Computed values

| Formula | Case | Method | Remark | Result |
|---|---|---|---|---|
| bare Ge(111), with adatoms and rest atoms (2×2) | etch step CF3I(g) → CF3 (on 1 Ge) + I (on 1 Ge) (CF3I breaking its C-I bond), 1.66 nm² cell | rev-vdW-DF2//r2SCAN+rVV10 | not checked against measurements | initial-state adsorption energy E_ad (negative for binding) -0.44 eV; reaction energy ΔE_r (product relative to isolated reactants) -1.77 eV |
| hydroxylated (010) surface of β-Ga2O3 with terminal and bridging OH densities of 5.8 and 5.8 nm⁻², respectively | reaction O-In(acac)2* + H2O → O-In(OH)(acac)* + Hacac (co-reactant's ligand exchange; following O-H* + In(acac)3 → O-In(acac)2* + Hacac; the grafted In is bonded to one O and two OH of the surface), 1.37 nm² cell | r2SCAN+rVV10 | not checked against measurements; the reference surface relaxed to a lower form | pre-reaction adsorption energy, negative when bound -1.04 eV; reaction energy after desorption of the gaseous product, relative to the separated reactants 0.63 eV; energy change from the separated reactants to the separated products, at the energetically preferred site found 0.14 eV; energy of reaction from isolated reactants to adsorbed products, before any product desorbs 0.36 eV; ΔE_des of the gaseous product 0.27 eV |
| TMS-functionalized amorphous SiO2 with 2.1 O-TMS groups/nm² and 2.1 OH groups/nm² | etch step (*O)3Si(OSi(CH3)3) + H2O(g) → (*O)3Si(OH) + Si(CH3)3(OH)(g) (H2O replacing OSi(CH3)3), at the Si that starts bonded to O at 1.59, O at 1.61, O at 1.65 and O at 1.65 Å, whose 1.59 Å bond breaks, 1.45 nm² cell | RPBE//r2SCAN+rVV10 | not checked against measurements; one patch of a glass that a learned potential made; one site of one small amorphous model | initial-state adsorption energy E_ad (negative for binding) 0.15 eV; relative energy of the separated products (separated reactants = 0) -0.23 eV; ΔE_rxn from isolated reactants to adsorbed products (before desorption) -0.06 eV; E_des of the gaseous product -0.17 eV |
| clean AlSb(110) surface | reaction Si2H6(g) → SiH3* + SiH3* (dissociative adsorption; SiH3 goes to the Sb atom and SiH3 to the Al atom) at two bonded surface atoms (bare Al and bare Sb), 1.61 nm² cell | RPBE//r2SCAN+rVV10 | not checked against measurements | pre-reaction adsorption energy, negative when bound 0.13 eV; ΔE_rxn from the separated reactants to the product -0.12 eV |
| clean InAs(110) surface | reaction H2S(g) → SH* + H* (dissociative adsorption; SH goes to the In atom and H to the As atom) at two bonded surface atoms (bare In and bare As), 1.57 nm² cell | RPBE//r2SCAN+rVV10 | not checked against measurements | pre-reaction adsorption energy, negative when bound -0.25 eV; ΔE_rxn from the separated reactants to the product -0.29 eV |
| β-Si3N4(0001) with 6.0 NH2 and 6.0 NH per nm² | etch step (*N)2HfF2 + HF(g) → (*N)HfF3 + *NH (HF breaking the Hf-N back bond; once the site has reacted with 1 HF; Hf in place of the reacting Si atom; the site also has a dative bond to *NH; the site also has a dative bond to *NH2), 1.50 nm² cell | HSE06-D3(BJ)//r2SCAN+rVV10 | not checked against measurements | initial-state adsorption energy E_ad (negative for binding) -0.73 eV |
| hydroxylated α-Al2O3(0001), with 15.3 bridging OH per nm² | reaction O-H* + VO(OiPr)3 → O-VO(OiPr)2* + iPrOH (first ligand exchange), 1.37 nm² cell | RPBE//r2SCAN+rVV10 | not checked against measurements | pre-reaction adsorption energy, negative when bound 0.62 eV; reaction energy after desorption of the gaseous product, relative to the separated reactants 0.46 eV; energy change from the separated reactants to the separated products, at the energetically preferred site found 0.27 eV; energy of reaction from isolated reactants to adsorbed products, before any product desorbs 1.38 eV; ΔE_des of the gaseous product -0.92 eV |
| SnF4(001) | ligand transfer F* + AlCl(CH3)2 → CH3* + AlFCl(CH3), which hands CH3 to a top Sn atom (originally bonded to 6 F), 1.65 nm² cell | r2SCAN+rVV10 | not checked against measurements | binding energy of the reactant on the surface before reaction (negative if bound) -0.92 eV; ΔE_r from isolated reactants to desorbed products -1.84 eV; energy of reaction from the isolated reactants to the adsorbed products, without desorption -3.04 eV; energy change on desorption of the gaseous product 1.20 eV |
| otherwise H-covered Si(001)-(2×1) with SB steps (rebonded) | reaction Ge2H6(g) → Ge2H5* + H* (dissociative adsorption) at the two atoms of the upper terrace's last dimer (bare Si and bare Si), 4.73 nm² cell | r2SCAN+rVV10 | not checked against measurements | pre-reaction adsorption energy, negative when bound -0.38 eV; ΔE_rxn from the separated reactants to the product -2.56 eV |
| fluorinated wz-ZnO(10-10), 11.9 F nm⁻² | ligand transfer F* + SiI(CH3)3 → I* + SiF(CH3)3, which hands I to a top Zn atom (originally bonded to 4 F and 1 O), 1.34 nm² cell | HSE06-D3(BJ)//r2SCAN+rVV10 | not checked against measurements; the surface is metastable, as it has a lower form | binding energy of the reactant on the surface before reaction (negative if bound) -0.73 eV; ΔE_r from isolated reactants to desorbed products -1.38 eV; energy of reaction from the isolated reactants to the adsorbed products, without desorption -1.93 eV; energy change on desorption of the gaseous product 0.55 eV |
| TiN(111) terminated by a full O layer occupying the next N lattice sites, with one O in three bearing H | reaction O-H* + SiH3(NiPr2) → O-SiH3* + HNiPr2 (first ligand exchange), 0.93 nm² cell | rev-vdW-DF2//r2SCAN+rVV10 | not checked against measurements | pre-reaction adsorption energy, negative when bound -0.87 eV; reaction energy after desorption of the gaseous product, relative to the separated reactants -0.63 eV; energy change from the separated reactants to the separated products, at the energetically preferred site found -0.74 eV; energy of reaction from isolated reactants to adsorbed products, before any product desorbs -1.14 eV; ΔE_des of the gaseous product 0.51 eV |
| GaN(0001), with three F for every four top Ga atoms | etch step *GaF2 + HF(g) → *GaF2-F + H (on 1 N) (HF splitting its H-F bond), 1.05 nm² cell | ωB97M-V//r2SCAN+rVV10 | not checked against measurements; the polar slab has an unscreened field | binding energy of the reactant on the surface before reaction (negative if bound) -1.16 eV |
| bare (110)-oriented GaSb substrate | etch step *SbH + HBr(g) → Br (on 1 Ga) + *SbH-H (HBr splitting its H-Br bond; once the site has reacted with 1 HBr), 1.58 nm² cell | r2SCAN+rVV10 | not checked against measurements | initial-state adsorption energy E_ad (negative for binding) -0.75 eV; reaction energy ΔE_r (product relative to isolated reactants) -0.65 eV |
| bare MgO(100) | ligand transfer O* + PCl3 → O-PCl2* + Cl*, which hands Cl to a top Mg atom (originally bonded to 5 O), 1.41 nm² cell | rev-vdW-DF2//r2SCAN+rVV10 | not checked against measurements | binding energy of the reactant on the surface before reaction (negative if bound) -1.36 eV; ΔE from the separated reactants to the product -0.80 eV |
| bixbyite In2O3(111) ALD starting surface with 3.4 bridging hydroxyls (OH) per nm² | reaction OH* + H2S → SH* + H2O (surface group's replacement), 1.78 nm² cell | HSE06-D3(BJ)//r2SCAN+rVV10 | not checked against measurements | pre-reaction adsorption energy, negative when bound -0.63 eV |
| amorphous HfO2 with a surface OH concentration of 6.7 per nm² | reaction O-Hf(NEtMe)3* + H2O → O-Hf(NEtMe)2(OH)* + HNEtMe (co-reactant's ligand exchange; following O-H* + Hf(NEtMe)4 → O-Hf(NEtMe)3* + HNEtMe; the grafted Hf is bonded to two O and one OH of the surface), 1.19 nm² cell | rev-vdW-DF2//r2SCAN+rVV10 | not checked against measurements; one patch of a glass that a learned potential made; the reference surface relaxed to a lower form | pre-reaction adsorption energy, negative when bound -0.72 eV; reaction energy after desorption of the gaseous product, relative to the separated reactants -0.51 eV; energy change from the separated reactants to the separated products, at the energetically preferred site found -0.63 eV; energy of reaction from isolated reactants to adsorbed products, before any product desorbs -1.00 eV; ΔE_des of the gaseous product 0.50 eV |
| otherwise clean AlN(11-20) | reaction H2O(g) + H* → OH* + H2(g) (exchange with a surface group; the molecule's H atom bonds to the surface group's H atom, and the rest of the molecule stays on the surface) at a surface Al atom, 1.07 nm² cell | RPBE//r2SCAN+rVV10 | not checked against measurements | reactant E_ad (negative for exothermic adsorption) -1.44 eV; ΔE from infinitely separated reactants to infinitely separated products -0.40 eV; E(adsorbed products before desorption) − E(separated reactants) -0.42 eV; energy required to desorb the gaseous product 0.02 eV |
| Si0.5Ge0.5(100)-(2×1):F (one F per dimer atom) | etch step F2(g) → F (on a further Ge and a further Si) + F (on the site's neighbour Si), with the surface's Ge-Si parted (the first reaction of F2 near the Ge-Si back bond of (*Ge)(*Si)(*SiF)GeF), at a site with one Ge that starts bonded to F at 1.75, Si at 2.40, Si at 2.47 and Ge at 2.44 Å, 1.22 nm² cell | rev-vdW-DF2//r2SCAN+rVV10 | not checked against measurements; one random arrangement of the alloy | initial-state adsorption energy E_ad (negative for binding) -0.15 eV; reaction energy ΔE_r (product relative to isolated reactants) -6.39 eV |
| hydrogen-passivated (2×1) reconstruction of the germanium (001) surface, outside the reaction site | reaction Si3H8(g) → Si2H5* + SiH3* (dissociative adsorption; Si2H5 goes to the Ge atom and SiH3 to the Sn atom) at the two atoms of one dimer (bare Ge and bare Sn), 2.56 nm² cell | r2SCAN+rVV10 | not checked against measurements | pre-reaction adsorption energy, negative when bound -0.59 eV; reaction energy at the most stable site found, from separated reactants to product -1.94 eV |
| LaF3(0001) surface | ligand transfer F* + Zn(acac)2 → acac* + ZnF(acac), which hands acac to a top La atom (originally bonded to 9 F), 1.33 nm² cell | HSE06-D3(BJ)//r2SCAN+rVV10 | not checked against measurements | binding energy of the reactant on the surface before reaction (negative if bound) -2.04 eV; ΔE_r from isolated reactants to desorbed products 0.68 eV; energy of reaction from the isolated reactants to the adsorbed products, without desorption -1.24 eV; energy change on desorption of the gaseous product 1.91 eV; energy of reaction from isolated reactants to desorbed products, with the surface in its most stable structure found 0.39 eV |
| fivefold site of GaF3(01-12) | ligand transfer F* + HI → I* + HF, which hands I to a top Ga atom (originally bonded to 5 F), 2.01 nm² cell | r2SCAN+rVV10 | not checked against measurements | binding energy of the reactant on the surface before reaction (negative if bound) -0.99 eV; energy of reaction from the isolated reactants to the adsorbed products, without desorption -0.23 eV; energy of reaction from isolated reactants to desorbed products, with the surface in its most stable structure found -0.36 eV |
| hydroxylated ZrO2(-111) of the monoclinic phase, with 4.5 bridging OH groups per nm² | reaction O-AlEt2* + H2O → O-AlEt(OH)* + C2H6 (co-reactant's ligand exchange; following O-H* + AlEt3 → O-AlEt2* + C2H6; the grafted Al is bonded to two O of the surface), 1.33 nm² cell | HSE06-D3(BJ)//r2SCAN+rVV10 | not checked against measurements | reactant E_ad (negative for exothermic adsorption) -1.31 eV; E_rxn at the preferred site among those considered (non-interacting reactants to non-interacting products) -2.19 eV |
| adsorbate-free Ti(0001) | reaction AlMe3 → AlMe2* + Me* (dissociative adsorption), 1.19 nm² cell | r2SCAN+rVV10 | not checked against measurements; r2SCAN+rVV10's magnetism here may be an artefact | pre-reaction adsorption energy, negative when bound -2.37 eV; reaction energy at the most stable site found, from separated reactants to product -2.79 eV |
| InF3(01-12) surface | ligand transfer F* + HBr → Br* + HF, which hands Br to a top In atom (originally bonded to 6 F), 1.17 nm² cell | HSE06-D3(BJ)//r2SCAN+rVV10 | not checked against measurements | binding energy of the reactant on the surface before reaction (negative if bound) -0.33 eV; ΔE_r from isolated reactants to desorbed products -0.66 eV; energy of reaction from the isolated reactants to the adsorbed products, without desorption -1.18 eV; energy change on desorption of the gaseous product 0.52 eV |
| Ta-terminated θ-TaN(0001) surface, free of adsorbates | etch step SF6(g) → 3 F (each on 1 Ta) + SF3 (near the surface, with no covalent bond to it), where the SF3 is held as a cation (SF6 breaking its S-F bond), 0.89 nm² cell | rev-vdW-DF2//r2SCAN+rVV10 | not checked against measurements; its electronic state is in doubt; the surface is metastable, as it has a lower form | binding energy of the reactant on the surface before reaction (negative if bound) -0.16 eV; ΔE from the separated reactants to the product -5.32 eV |
| clean GaAs(110) | reaction PH2C(CH3)3(g) → PHC(CH3)3* + H* (dissociative adsorption; PHC(CH3)3 goes to the Ga atom and H to the As atom) at two bonded surface atoms (bare Ga and bare As), 1.35 nm² cell | rev-vdW-DF2//r2SCAN+rVV10 | not checked against measurements | pre-reaction adsorption energy, negative when bound -1.01 eV; ΔE_rxn from the separated reactants to the product -0.47 eV |
| bixbyite Y2O3(111) ALD starting surface with 3.1 bridging hydroxyls (OH) per nm² | reaction O-H* + ZnEt2 → O-ZnEt* + C2H6 (first ligand exchange), 1.94 nm² cell | RPBE//r2SCAN+rVV10 | not checked against measurements | pre-reaction adsorption energy, negative when bound 0.26 eV; reaction energy after desorption of the gaseous product, relative to the separated reactants -0.62 eV; energy of reaction from isolated reactants to adsorbed products, before any product desorbs -0.39 eV; ΔE_des of the gaseous product -0.24 eV |
| clean InN(000-1) with a 2×2 In-adatom reconstruction | reaction Ga(CH3)3(g) → Ga(CH3)2* + CH3* (dissociative adsorption; Ga(CH3)2 goes to the N rest atom and CH3 to the In adatom) at an adatom and the nearest rest atom (bare In and bare N), 1.30 nm² cell | r2SCAN+rVV10 | not checked against measurements | pre-reaction adsorption energy, negative when bound -2.39 eV; ΔE_rxn from the separated reactants to the product -3.27 eV |
| 4H-SiC(000-1) that is otherwise covered with H | reaction H2O(g) → OH* + H* (dissociative adsorption) at two neighbouring top atoms (bare C and bare C), 0.98 nm² cell | rev-vdW-DF2//r2SCAN+rVV10 | not checked against measurements | pre-reaction adsorption energy, negative when bound -0.32 eV; ΔE_rxn from the separated reactants to the product -2.88 eV |
| bare Cu2O(111) | reaction WF6 → WF5* + F* (dissociative adsorption), 1.24 nm² cell | HSE06-D3(BJ)//r2SCAN+rVV10 | not checked against measurements; includes a rearrangement of the surface; other bonds change too | reactant E_ad (negative for exothermic adsorption) -1.45 eV |